DFT results

Q: What does PBEsol ΔSCF on r²SCAN+rVV10 geometries give for an N atom (in C12H31AlN3; bonded to 2 C and Al; accepting an H bond from O) of reacted Al(NEt2)3 (turned into C12H31AlN3 (with H from the slab, on O)) on α-cristobalite SiO2(101) with 4.9 single silanols per nm² (coverage 0.61 per nm²) (remark: not checked against measurements; other products may be lower)?
A: The core-level N 1s binding-energy shift (relative to N bonded to 2 C and Al in gaseous Al(NEt2)3) is 0.47 eV.

Task: estimate the HSE06 ΔSCF on r²SCAN geometries result for a Hf_Si center in β-Si3N4 (charge 0, atom: N with 2 Si at 1.69 Å and 1 Hf at 1.99 Å, 2.0 Å from the defect) (remark: such values missed their lab check).
Answer: N 1s core-level shift relative to the same site in the perfect crystal -0.84 eV and ΔE_B(N 1s) relative to the perfect-crystal N site average -0.74 eV

Q: What does PBEsol ΔSCF on r²SCAN+rVV10 geometries give for an N atom (bonded to 2 H and N, and to Ru of the surface) of intact adsorbed N2H4 on Ru(0001)-p(2×2)-O (θ = 1/4, hcp sites) (coverage 0.99 × 10¹⁴ cm⁻²) (remark: not checked against measurements)?
A: The ΔBE(N 1s) vs. N bonded to 2 H and N in N2H4(g) after adding Φ of the adsorbate-free surface is -0.27 eV.

Q: What does HSE06 ΔSCF on r²SCAN geometries give for a vacancy of N in wurtzite AlN (P63mc) (charge -1, atom: N with 4 Al at 1.84 to 1.90 Å, 3.3 Å from the defect) (remark: such values missed their lab check; the ground state's spin is unsure)?
A: The N 1s core-level binding energy shift from the defect-free crystal is -1.02 eV.

Task: estimate the PBEsol ΔSCF on r²SCAN+rVV10 geometries result for an N atom (bonded to N, and to 3 Mo of the surface) of intact adsorbed N2O on clean Mo(110) surface (coverage 0.89 × 10¹⁴ cm⁻²) (remark: not checked against measurements; at best metastable, as a reacted form is lower).
Answer: ΔE_B(N 1s) vs. N bonded to N in N2O(g), Φ of the adsorbate-free surface added -5.58 eV

Q: What does r²SCAN ΔSCF on r²SCAN+rVV10 geometries give for an N atom (bonded to 2 H and N, and to Si of the surface) of intact adsorbed N2H4 on Si(100)-(2×1), with one F on each dimer atom (coverage 0.85 per nm²) (remark: not checked against measurements)?
A: The N 1s core-electron binding energy shift (ΔCEBE) relative to N bound to 2 H and N in an isolated N2H4 molecule is 1.27 eV, the initial-state N 1s binding energy shift with respect to N bound to 2 H and another N in gaseous N2H4 is 4.02 eV and the N 1s BE shift due to final-state effects (ref. N bound to 2 H and N in N2H4 vapour) is -2.75 eV.

Q: What does HSE06 ΔSCF on r²SCAN+rVV10 geometries give for an N atom (bonded to 2 C, and to Hf of the surface) of intact adsorbed pyridine on am-HfO2 with a surface OH concentration of 6.7 per nm² (coverage 0.84 × 10¹⁴ cm⁻²) (remark: not checked against measurements; one small patch, and a learned potential made the glass)?
A: The core-level N 1s binding-energy shift (relative to N bonded to 2 C in gaseous pyridine) is -0.26 eV.

Task: estimate the HSE06 ΔSCF result for an N atom (bonded to 2 Si at 1.64 to 1.66 Å with an angle of 117°; 2.7 Å from the defect's centre; 3.5 Å into the amorphous Si3N4 from the interface at the Ga face (0001) of GaN) at an N vacancy (charge +1; 5.1 Å into the amorphous Si3N4 from the interface at the Ga face (0001) of GaN) in a stack of Si3N4 on the polar faces of GaN (remark: atoms' shifts narrowly missed their lab check; one small model of the interface; includes a wider rearrangement of the stack; atoms move off their sites; includes this model's interface dipole).
Answer: ΔE_B(N 1s) with respect to the mean E_B inside the GaN without the defect -1.46 eV

Task: estimate the PBEsol ΔSCF on r²SCAN geometries result for Si on B's site in h-BN (P63/mmc) (at the measured lattice, charge +1, atom: N with 3 B at 1.53 Å and 1 Si at 1.96 Å, 2.0 Å from the defect) (remark: such values missed their lab check).
Answer: N 1s core-level binding energy shift from the defect-free crystal 2.45 eV

Task: estimate the PBEsol ΔSCF on r²SCAN+rVV10 geometries result for an N atom (bonded to 2 H and C, and to Cu of the surface) of intact adsorbed aniline on clean Cu(111) surface (coverage 1.14 × 10¹⁴ cm⁻²) (remark: not checked against measurements).
Answer: core-level N 1s binding-energy shift (relative to N bonded to 2 H and C in gaseous aniline, after adding the adsorbate-free surface's work function) -0.21 eV

Q: What does r²SCAN ΔSCF give for the P_N-P_N complex in GaN (charge +2, atom: N with 4 Ga at 1.91 to 1.99 Å, 3.6 Å from the defect) (remark: such values missed their lab check)?
A: The N 1s core-level binding energy shift from the defect-free crystal is 0.82 eV, the initial-state contribution to the N 1s core-level shift relative to the perfect crystal is 0.96 eV and the final-state term of the N 1s CLS (referenced to the defect-free bulk) is -0.14 eV.

Q: What does r²SCAN ΔSCF on HSE06 geometries give for an N atom (bonded to 3 Si at 1.73 to 1.76 Å; 3.7 Å from the defect's centre; 0.3 Å into the amorphous SiO2 from the interface) at a regular Si-Si bond with added 2 F (charge 0; 1.3 Å into the Si from the interface) in a stack of nitrided SiO2 on (001) silicon (remark: atoms' shifts narrowly missed their lab check; one small model of the interface)?
A: The change in the same atom's N 1s binding energy on introducing the defect is 0.16 eV.

Task: estimate the r²SCAN ΔSCF on r²SCAN+rVV10 geometries result for an N atom (bonded to 2 H and C, and to Al of the surface) of intact adsorbed aniline on pristine (0001) facet of α-phase Al2O3 (coverage 0.73 × 10¹⁴ cm⁻²) (remark: not checked against measurements).
Answer: N 1s CLS vs. N bonded to 2 H and C in gaseous benzenamine 1.70 eV, initial-state part of the N 1s shift (relative to N bonded to 2 H and C in gaseous aniline) 2.57 eV and final-state (screening) part of the N 1s shift (relative to N bonded to 2 H and C in gaseous aniline) -0.87 eV

Q: What does HSE06 ΔSCF on r²SCAN geometries give for a Zn_Si center in Si2N2O (Cmc2_1) (charge -2, atom: N with 2 Si at 1.65 Å and 1 Zn at 1.95 Å, 2.0 Å from the defect) (remark: such values missed their lab check)?
A: The N 1s core-level binding energy shift from the defect-free crystal is -2.86 eV.

Task: estimate the HSE06 ΔSCF result for an N atom (bonded to 1 H at 1.02 Å and 3 Al at 1.92 to 1.93 Å; 1.1 Å into the Al0.25Ga0.75N from the interface at the N face (000-1) of Al0.25Ga0.75N) in a stack of Al2O3 on Al0.25Ga0.75N(0001) (remark: atoms' shifts narrowly missed their lab check; one small model of the interface; the glass has partly ordered).
Answer: ΔBE(N 1s) vs. the Al0.25Ga0.75N interior mean 0.73 eV

Task: estimate the r²SCAN ΔSCF result for the N_S-C_S complex in 2H-WS2 (P6_3/mmc) (2H polytype, at the measured lattice, charge -1, atom: N with 1 C at 1.68 Å and 3 W at 2.04 Å, part of the defect) (remark: such values missed their lab check).
Answer: N 1s XPS chemical shift vs. N on the S site (q = -1) 1.28 eV, initial-state component of the N 1s XPS chemical shift, referenced to nitrogen substituting for sulfur in the -1 charge state 1.11 eV and final-state component of the N 1s CLS (vs. N_S with q = -1) 0.17 eV